{"compound": "4H-SiC", "space_group": "P63mc", "system": "interstitial Cl, 4H polytype, charge +1", "method": "HSE", "distance from Cl to Si (the 2nd to 3rd nearest Si) [Å]": 2.41, "stretching force constant between Cl and Si (the 2nd to 3rd nearest Si) [eV/Å²]": 5.0}
{"compound": "transition-state structure for Si diffusing into Al3Ti(110) (Al termination)", "system": "1.4 Si atoms per nm², between the lowest-energy site up to 2.15 Å below the surface and the lowest-energy site 2.15–5 Å below it", "method": "rev-vdW-DF2", "remark": "the saddle leads to a state with a displaced host atom", "vibrational frequency of Si in the fixed host (lower of two modes across the path) [cm⁻¹]": 220, "vibrational frequency of Si in the fixed host (higher of two modes across the path) [cm⁻¹]": 375}
{"compound": "hydroxylated wurtzite ZnO(0001), with 5.6 bridging OH per nm²", "system": "surface O atom (bonded to H and 2 Zn; 0.2 Å above the adsorbate-free surface's top heavy atom) beside intact adsorbed SiMe2(NMe2)2, coverage 0.92 per nm²", "method": "r²SCAN ΔSCF on r²SCAN+rVV10 geometries", "remark": "its lab check passed, but had no case like this; the slab has an unscreened polarization field; the slab's own field lowers the top's lines by roughly 0.2 eV against the substrate's; a bond of the surface opens", "core-level O 1s binding energy (from the vacuum level of the adsorbate-free surface, calibrated to one measured line) [eV]": 533.88, "core-level O 1s binding-energy shift (relative to the substrate's own line) [eV]": 0.60, "initial-state part of the O 1s shift (relative to the substrate's own line) [eV]": -0.37}
{"compound": "adsorbed MoO2Cl2 on Si(111):OH with every surface Si site bearing one OH", "system": "coverage 0.87 per nm², reacted: split into MoOCl2 (on O) and O (on Si), 1 Mo-O bond opened", "method": "RPBE-D3//r²SCAN+rVV10", "remark": "not checked against measurements; an idealized termination; other products may be lower", "reactive adsorption energy from the gas (negative if exothermic) [eV]": -0.67}
{"compound": "reaction AlH2(Me-amd)* → AlH2* + Me-amd* on Al/Cu-terminated η2-CuAl(001) (axes b < c < a)", "system": "Me-amd: N,N'-dimethylacetamidinate", "method": "harmonic transition-state theory on r²SCAN+rVV10//rev-vdW-DF2", "remark": "the same calculation in rev-vdW-DF2 missed its lab check on barriers", "log10 of the forward rate constant in s⁻¹ (200 °C)": 9.7, "log10 of the forward rate constant in s⁻¹ (300 °C)": 10.5, "log10 of the forward rate constant in s⁻¹ (400 °C)": 11.1, "log10 of the backward rate constant in s⁻¹ (300 °C, per site at unit coverages)": 8.2, "log10 of the reaction probability per collision from the gas (300 °C)": 0.0}
{"compound": "diamond (110) face with all other surface sites capped by H atoms", "system": "reaction H(g) + CH3* → CH4(g) (abstraction by a radical) at a surface C atom, neighbouring C atom carrying H, lateral cell area 1.07 nm²", "method": "transition-state theory on HSE06-D3(BJ)//r²SCAN+rVV10", "remark": "r2SCAN+rVV10 missed its lab check on barriers", "log10 of the rate of crossing the barrier in s⁻¹ (from the gas at 1 Torr, per free site, 700 °C)": 0.1, "log10 of the rate of crossing the barrier in s⁻¹ (from the gas at 1 Torr, per free site, 900 °C)": 1.0, "log10 of the rate of crossing the barrier in s⁻¹ (from the gas at 1 Torr, per free site, 1100 °C)": 1.7}
{"compound": "N2O* on hfac-precovered Rh(111) (1.3 hfac/nm²)", "system": "1.57 nm² cell, hfac: hexafluoroacetylacetonate", "method": "optB88-vdW//rev-vdW-DF2", "remark": "the same calculation in rev-vdW-DF2 missed its lab check on clean surfaces", "adsorption energy (negative if bound) [eV]": -0.57}
{"compound": "cubic C1 Ta1", "space_group": "Fm-3m", "system": "substitutional Rh on the Ta site", "method": "optB86b-vdW on r²SCAN geometries", "remark": "not checked against measurements", "solution energy (against bulk Rh and bulk Ta) [eV]": 3.76}